First-principles data

When a Zn atom (bonded to 4 O; 3.41 Å from the defect) at interstitial H (charge -1; as a hydroxyl; nearest metals Zn at 2.3 Å, Ga at 2.5 Å, Zn at 2.8 Å, Ga at 2.9 Å and Ga at 3.2 Å) in amorphous InGaZnO$_4$ (a-InGaZnO$_4$) is calculated with HSE06 on r2SCAN geometries (remark: such values missed their lab check; a learned potential made the glass; it may ionize in a larger cell; metals trap two of the electrons, and in HSE06 such forms are almost never as stable as charge +1; includes a lasting rearrangement of the glass), the ⁶⁷Zn NQCC (C_Q) is 32.4 MHz.